Calculated properties

formula & system & functional & remark & result \\
\hline
hydroxylated monoclinic ZrO2(-111) surface (4.5 bridging OH/nm²) & I atom (bonded to 2 Zr of the surface) of reacted SiH2I2 (split into SiH2 (on O and Zr), I (on Zr) and I (with no bond to the surface)), adsorbate coverage of 0.75 per nm² & HSE06 ΔSCF on r²SCAN+rVV10 geometries & not checked against measurements; other products may be lower & ΔBE(I 3d5/2) vs. I bonded to Si in SiH2I2(g) -3.13 eV \\
bare Mo(110) versus amorphous Si3N4 with 4.3 NH2 and 4.3 NH per nm² & initial uptake of MoO2Br2 after the inhibitor bis(dimethylamino)dimethylsilane (100 Pa; a layer with a one-molecule gap in each cell wherever it stays), partial pressure of the precursor: 10 Pa & transition-state theory on optB88-vdW//r²SCAN+rVV10 (no better than guessing on published processes) & r2SCAN+rVV10 missed its lab check on sticking probabilities; first steps on ideal surfaces, not a film's selectivity; one patch of a glass that a learned potential made; the slab has a lower form; this approach missed its lab check on selectivity; uptake on Mo(110) is rough & log10 of the ratio of the uptake rate on Mo(110) to that on Si3N4 at 250 °C 0.0; log10 of the ratio of the uptake rate on Mo(110) to that on Si3N4 at 400 °C 0.0; log10 of the ratio of the uptake rate on Mo(110) to that on Si3N4 at 550 °C 0.1 \\